DFT results

PBEsol ΔSCF on r2SCAN+rVV10 geometries predicts that a surface Hf atom (bonded to 6 O, and to S of the adsorbate; 1.6 Å below the adsorbate-free surface's top heavy atom) beside intact adsorbed COS on OH-terminated m-HfO2(-111) (terminal OH: 2.3 nm⁻², bridging OH: 2.3 nm⁻²) (surface coverage 0.76 nm⁻²) (remark: its lab check passed, but had no case like this; at best metastable, as a reacted form is lower; less sure for a transition metal in a compound) has a Hf 4f7/2 CLS relative to the substrate component of 0.14 eV.